- near-interface H interstitial in the o-Hf0.5Zr0.5O2(100)/a-Al2O3 stack, site in a-Al2O3 at 0.1 Å from interface no. 1, bound to 1 O in the +1 state and to 2 Al in the -1 state: TASK (remark: one site in one model; a metastable level in HSE06; the H stays a proton, with its electrons on the stack's own atoms; the same calculation in HSE06 missed its lab check) transition level above valence band of orthorhombic Hf0.5Zr0.5O2 (+1/0) 4.83 eV